Calculated properties

Compound, Symmetry, System, Method, Lowest Γ-point phonon frequency excluding acoustic modes (imaginary reported as negative) [1/cm]
Ba2SeI2, Ibam, -, DFT (PBE), -29.72
TaSiAs, P4/nmm, -, PET-OMAD-S (machine-learned potential), 103.4
magnesium diiodide (MgI2), R-3m, ε_biax = -1.6% in the (0001) plane, SevenNet-l3i5+D3(BJ) (machine-learned potential), 58.49
2H-stannic sulfide, P-3m1, ε_biax = +1% in the (0001) plane, r2SCAN+rVV10, 206.1
TiRuIrAl, P4mm, ε_biax = +3.6% in the (110) plane, DFT (r2SCAN), 115.7
Mn2Ni4ZnGe, C2/m, -, MACE-MPA-0 (machine-learned potential), 104.6
HfS2, -, "sheet, +3% biaxial strain in its plane", MS2, 132.5
PtInAl, F-43m, ε_biax = +3.6% in the (001) plane, DFT (PBEsol), 147.1
Cd2AsCl, P3m1, ε_biax = -1.2% in the (0001) plane, PET-OMAD-S+D3(BJ) (machine-learned potential), 19.93
SrTaZn4Sb4, P2/m, -, MACE-MPA-0 (machine-learned potential), 21.22
plumbous fluoride (PbF2), -, ultrathin sheet, PET-OMAD-S (machine-learned potential), 97.89
h-boron nitride, P63/mmc, "ε_[11-20] = -2.4%, uniaxial", rev-vdW-DF2, 27.38